tantalum trialuminide (TaAl3) (Cmmm), niobium replacing tantalum, 1 in 9 by DFT (PBEsol) => substitution energy E_sub -0.26 eV